DFT results

Co2Zn3Si (Fd-3m) | HSE06 | calculated band gap: 0.00 eV
MgFeRh4Zn2 (No. 123) | HSE06 | calculated band gap: 0.00 eV
Y7NiSe5 (No. 63) | r2SCAN | resistivity times mean free path along worst axis: 41.2 ×10⁻¹⁶ Ω m²
Bi9Sb (No. 8) | r²SCAN+rVV10 | states at the Fermi level per eV per atom of its element (Bi 6s): 0.008 | states at the Fermi level per eV per atom of its element (Bi 6p): 0.052 | states at the Fermi level per eV per atom of its element (Sb 5s): 0.009 | states at the Fermi level per eV per atom of its element (Sb 5p): 0.054
Li2AgPuBr8 (No. 2) | r²SCAN+rVV10 | electron density of states mass: 4.2 m_e | effective density of conduction states at 300 K: 2.1e+20 per cm³ | distance to the next conduction band of its spin: 0.02 eV | hole mass: 0.48 m_e | hole density of states mass: 3.0 m_e | effective density of valence states at 300 K: 1.3e+20 per cm³
KMgZnCl5 (No. 15) | r²SCAN+rVV10 | electrons per atom (filled shells, K 3p): 6.0 | band centre from the valence band top (filled shells, K 3p): -11.00 eV | electrons per atom (filled shells, Zn 3d): 10 | band centre from the valence band top (filled shells, Zn 3d): -4.83 eV | electrons per atom (filled shells, Cl 3p): 5.7 | band centre from the valence band top (filled shells, Cl 3p): -1.30 eV
WMnB (No. 62) | r2SCAN | volume: 10.6 Å³/atom
ZrAu3Zn (No. 12) | r2SCAN | states at Fermi level with spin-orbit coupling: 0.24 per eV per atom
Gd4SnSe3 (I4/mmm) | r²SCAN+rVV10 | calculated band gap: 0.00 eV
PrNiO3 (No. 167) | r²SCAN+U | elastic constant (C11): 279 GPa | elastic constant (C12): 132 GPa | elastic constant (C13): 123 GPa | elastic constant (C33): 310 GPa | elastic constant (C44): 98.7 GPa | elastic constant (C14): 3.0 GPa
Rh2Te (No. 62) | r2SCAN | reflectance (450 nm): 49 % | reflectance (550 nm): 53 % | reflectance (633 nm): 50 % | reflectance (650 nm): 50 %
AgBS2 (I-42d) | GW (G0W0@r²SCAN) | calculated least direct gap: 3.34 eV | quasiparticle weight at valence top: 0.78 | quasiparticle weight at conduction bottom: 0.81 | calculated band gap with spin-orbit coupling: 3.16 eV | calculated least direct gap with spin-orbit coupling: 3.33 eV
ZnGa3Al4 (No. 53) | r2SCAN | electrons per atom (filled shells, Zn 3d): 9.9 | band centre from the Fermi level (filled shells, Zn 3d): -7.96 eV | electrons per atom (filled shells, Ga 4s): 1.2 | band centre from the Fermi level (filled shells, Ga 4s): -5.81 eV | electrons per atom (filled shells, Ga 4p): 2.2 | band centre from the Fermi level (filled shells, Ga 4p): -4.53 eV
SrYIr4 (No. 216) | r2SCAN (remark: metallic, and in good metals electrons carry most of the heat) | bulk over shear modulus: 2.94 | longitudinal sound speed: 4.37 km/s | transverse sound speed: 2.11 km/s | mean sound speed: 2.37 km/s | Debye temperature: 268 K | minimum lattice thermal conductivity: 0.69 W/(m K)
vanadium sesquioxide (No. 15) | r²SCAN+U | electron density of states mass: 3.9 m_e | effective density of conduction states at 300 K: 2e+20 per cm³ | distance to the next conduction band of its spin: 0.62 eV | hole mass: 5.0 m_e | hole density of states mass: 10 m_e | effective density of valence states at 300 K: 7.9e+20 per cm³
Na4(SeO4)2·3H2O (No. 43) | r2SCAN | electron mass (along a): 0.55 m_e | electron mass (along c): 0.60 m_e | electron mass (along b): 0.61 m_e